DFT results

Within DFT (r2SCAN), Ba2 La1 O5 Tl1 in Cmc2$_{1}$ is found to have a mean Bader charge (Tl) of 1.39 e, a mean Bader charge (Ba) of 1.54 e, a mean Bader charge (La) of 2.04 e and a mean Bader charge (O) of -1.30 e.
Within DFT (r2SCAN), Ca6 Pd5 in Immm is found to have a states at the Fermi level per eV per atom of its element (Ca 3d) of 0.31 and a states at the Fermi level per eV per atom of its element (Pd 4d) of 0.097.
Ac1 Rb3 Sc2 Te6 in C2/m was studied in r²SCAN+rVV10, where its mean Bader basin volume (Rb) equals 30.0 Å³, its mean Bader basin volume (Sc) equals 12.4 Å³, its mean Bader basin volume (Ac) equals 27.1 Å³ and its mean Bader basin volume (Te) equals 49.9 Å³.
Within DFT (r2SCAN), Co12 Y1 in I4/mmm is found to have a net magnetic moment of 1.61 μB per atom.
Within r²SCAN+U, Cu1 O4 U1 in P2$_{1}$/c is found to have a net magnetic moment of 0.00 μB per atom.
Within DFT (r2SCAN), Mo1 Ti3 Zn2 in P4/mmm is found to have a plasma frequency of 3.45 eV, a rms Fermi velocity of 2.92 ×10⁵ m/s, a resistivity times mean free path of 13.2 ×10⁻¹⁶ Ω m², a lowest plasma frequency of 2.42 eV, a highest plasma frequency of 3.86 eV and a resistivity times mean free path along best axis of 10.6 ×10⁻¹⁶ Ω m².
Within r²SCAN+rVV10, Bi1 Ga2 Se4 in P4/nnc is found to have a mean electron effective mass of 1.30 electron masses.
Within DFT (r2SCAN), Ge1 Ir1 Sc1 in Pnma (remark: metallic, and in good metals electrons carry most of the heat) is found to have an electronic thermal conductivity by Wiedemann Franz at 300 K of 7.5 W/(m K), a bulk over shear modulus of 2.13, a longitudinal sound speed of 5.12 km/s, a transverse sound speed of 2.75 km/s, a mean sound speed of 3.07 km/s, a Debye temperature of 358 K and a minimum lattice thermal conductivity of 0.91 W/(m K).
Within r²SCAN+rVV10, Ag1 Cs2 Nb1 S4 in Fddd is found to have an electron density of states mass of 1.9 m_e, an effective density of conduction states at 300 K of 6.5e+19 per cm³, a distance to the next conduction band of 0.05 eV, a hole mass of 1.7 m_e, a hole density of states mass of 2.9 m_e and an effective density of valence states at 300 K of 1.2e+20 per cm³.
Within DFT (r2SCAN), Au1 Ca1 Sc1 Zn1 in P4mm is found to have a shear modulus of 35.0 GPa, a Young's modulus of 88.8 GPa, a Poisson ratio of 0.27, a density of 6.78 g/cm³, a hydrostatic bulk modulus of 63.5 GPa and a universal anisotropy index of 0.30.
Within DFT (r2SCAN), C2 K1 O6 Yb1 in C2/c is found to have a mean Bader charge (K) of 0.89 e, a mean Bader charge (Yb) of 2.26 e, a mean Bader charge (C) of 2.37 e and a mean Bader charge (O) of -1.32 e.
C$_{22}$H$_{36}$CoN$_{6}$O$_{12}$ in P$\bar{1}$ was studied in r²SCAN+rVV10, where its site moments (Co) equals 2.59 μB.